DFT results

HSE06 run on cubic diamond (carbon), complex of a substitutional magnesium atom and a substitutional arsenic atom, charge 0, spin 1/2, about C3v symmetry, nucleus: C with 4 C at 1.49 to 1.55 Å, 4.84 Å from the atom with the most spin, mean of 3 alike finished: isotropic ¹³C hyperfine coupling constant = 5.32 MHz, dipolar ¹³C hyperfine coupling constant T (A∥ = a_iso + 2T) = 0.92 MHz, Voronoi atomic spin population ρ = 0.007 electrons, PAW-sphere s spin population of the atom = 0.001 electrons, l = 1 component of the spin population in the atom's PAW sphere = 0.002 electrons
r2SCAN ΔSCF on r2SCAN+rVV10 geometries run on bare NiAl(110), C atom (bonded to 3 H and N; one of 8 alike) of intact adsorbed Hf(NMe2)4, coverage 1.08 per nm² (remark: not checked against measurements) finished: core-level C 1s binding-energy shift (relative to C bonded to 3 H and N in gaseous Hf(NMe2)4, a mean over 8 such atoms, after adding the adsorbate-free surface's work function) = -0.75 eV, initial-state part of the C 1s shift (relative to C bonded to 3 H and N in gaseous Hf(NMe2)4, a mean over 8 such atoms, after adding the adsorbate-free surface's work function) = 1.18 eV, final-state (screening) part of the C 1s shift (relative to C bonded to 3 H and N in gaseous Hf(NMe2)4, a mean over 8 such atoms, after adding the adsorbate-free surface's work function) = -1.93 eV
HSE06 run on O vacancy with 2 added H atoms near the monoclinic HfO2(001)/amorphous SiO2 interface, 0.2 Å from interface 1, on the monoclinic HfO2 side (remark: one site in one model) finished: total spin magnetization in charge state -1 = 1 μB, peak single-atom spin from Hirshfeld population analysis, on Hf, in the -1 charge state = 0.33 μB
r2SCAN run on a-InGaZnO (In:Ga:Zn = 1:1:4), Ga atom (bonded to 4 O; 2.73 Å from the defect) at an O vacancy (charge +2; the missing O was bonded to 1 In, 1 Ga and 2 Zn; nearest metals Zn at 2.6 Å, In at 2.6 Å, Ga at 2.7 Å, Zn at 2.8 Å and Ga at 3.2 Å) (remark: such values missed their lab check; a learned potential made the glass) finished: ⁷¹Ga quadrupole coupling C_Q (eQV_zz/h) = 17.8 MHz, quadrupolar asymmetry parameter ηQ = 0.29
HSE06 on r2SCAN geometries run on a-InGaZnO4 cooled at a rate of 270 × 10¹² K/s, O atom (bonded to 1 In and 2 Ga; 3.46 Å from the defect) at interstitial H (charge +1; as a hydroxyl; nearest metals Zn at 2.3 Å, Zn at 2.5 Å, Ga at 2.7 Å, Ga at 3.0 Å and In at 3.0 Å) (remark: such values missed their lab check; a learned potential made the glass) finished: C_Q(¹⁷O) = 5.17 MHz
r2SCAN on HSE06 geometries run on α-quartz silicon dioxide, complex of silicon-site magnesium and silicon-site magnesium, charge -1, spin 1/2, about C1 symmetry, nucleus: O with 1 Si at 1.56 Å and 1 Mg at 1.88 Å, 2.49 Å from the atom with the most spin (remark: in a test radical the isotropic part was over 25% off the all-electron value) finished: isotropic ¹⁷O hyperfine constant A_iso = -18.9 MHz, A_dip(¹⁷O) (A∥ = A_iso + 2A_dip) = -8.49 MHz
PBEsol on HSE06 geometries run on cassiterite (stannic oxide), complex of tin-site indium and tin-site gallium, charge -1, spin 1/2, about Cs symmetry, nucleus: O with 1 Ga at 2.13 Å, 1 Sn at 2.16 Å and 1 In at 2.28 Å, with the most spin finished: isotropic ¹⁷O hyperfine constant A_iso = -20.4 MHz, A_dip(¹⁷O) (A∥ = A_iso + 2A_dip) = -78.9 MHz, e²qQ/h for ¹⁷O = -5.25 MHz, Voronoi atomic spin population ρ = 0.553 electrons
r2SCAN with HSE06 band edges run on ordered Ga0.875Al0.125As (F-43m), gallium-site tantalum, ordered alloy, Wyckoff position 4a, coordinated by 4 As at an average distance of 2.46 Å, chemical potentials referenced to the elemental phases (remark: not checked against measurements) finished: formation energy with the Fermi level at midgap = 2.27 eV, defect charge state q (EF at midgap) = 0.00 e